Calculated properties

Calculations on Cu3Au-type TiZn3 with DFT (PBEsol) yield a formation energy of -0.21 eV/atom. Calculations on rhombohedral ordered In0.5Ga0.5Te (R3m, #160) with r²SCAN+D3(BJ) yield a computed min. direct gap of 0.440 eV. With DFT (PBEsol), we obtain for rhombohedral Ta5C2N3 (R-3m, #166) (remark: doubtful) a DOS within ~0.2 eV of EF of 0.348 states/eV per atom. Calculations on Pt3CoGeSi3 (Pm) (-1.5% biaxial strain in the (001) plane, other dimensions held) with r2SCAN meta-GGA yield a computed electronic band gap of 0.00 eV. With revPBE, we obtain for hexagonal CaBe3O4 (calcium beryllium oxide) (P-62c, #190) a formation energy of -2.59 eV/atom. Calculations on cubic Sn3N4 (tin nitride) (I-43d, #220) with DFT (PBE) yield a lowest zone-center optical phonon frequency (negative if imaginary) of 68.37 1/cm. Calculations on BaSr2Sn3O9 (P4/mmm) (+3% biaxial strain in the (001) plane, other dimensions held) with DFT (PBEsol) (remark: doubtful) yield a directionally averaged hole effective mass (harmonic mean) of 1.099 m0. Calculations on tetragonal Sr2HfRuO6 (strontium hafnium ruthenium oxide) (P4/mmm, #123) (-2.4% biaxial strain in the (100) plane, other dimensions held) with DFT (PBE) (remark: doubtful) yield a DOS within ~0.2 eV of EF of 0.382 states/eV per atom, an electron spin polarization in an energy window around EF of -3.89 %, a maximum site-projected spin moment of 0.550 μB and an E_strain of 23.36 meV atom⁻¹. Experimentally, unstrained In2S3 (I41/amd) has a density of 4.63 g/cm³. Experimentally, unstrained In2S3 (β, I41/amd) has a = 10.774 Å (tetragonal face-centred cell, c/a = 3.0). Calculations on In2S3 (I41/amd) (-1% biaxial strain in the (001) plane) with DFT-LDA yield a lattice constant a of 7.491 Å, a c-axis length of 32.64 Å, a ρ of 4.726 g/cm3, an average nearest-neighbour interatomic distance of 2.491 Å, a distance from indium to the closest atom in its first coordination shell of 2.451 Å and a longest In bond length in the first coordination shell of 2.651 Å. Calculations on tetragonal Li2TiWO6 (lithium titanium tungsten oxide) (P4/m, #83) with DFT (PBEsol) yield a formation energy of -2.44 eV/atom. Calculations on tetragonal TaCo2Al intermetallic (P4/mmm, #123) with DFT (PBE) yield a formation energy of -0.39 eV/atom. With PET-OMat-S (machine-learned potential), we obtain for trigonal Bi2InN3 (bismuth indium nitride) (P-3m1, #164) a lowest zone-center optical phonon frequency (negative if imaginary) of -146.3 1/cm. With DFT (PBEsol), we obtain for tetragonal Ba2ScNbO6 (barium scandium niobium oxide) (P4/mmm, #123) (+3% uniaxial strain along [110]) an E_strain of 9.041 meV atom⁻¹ and a uniaxial stress (tension positive) of 7.184 GPa. Calculations on rock-salt InN (+2.4% biaxial strain in the (001) plane) with MACE-MPA-0 (machine-learned potential) yield an E_strain of 11.99 meV atom⁻¹ and a half-trace of the in-plane stress tensor (compression negative) of 5.828 GPa. With MACE-MPA-0 (machine-learned potential), we obtain for trigonal MgSc2HfO6 (magnesium scandium hafnium oxide) (P-3m1, #164) (remark: doubtful: it relaxed to a cell whose proportions differ from the given one's by over 8%) a formation energy of -3.31 eV/atom. Calculations on trigonal Si8Ge3C3Sn2 (P3m1, #156) with DFT (PBE) yield a mean atomic volume of 18.8 A^3/atom.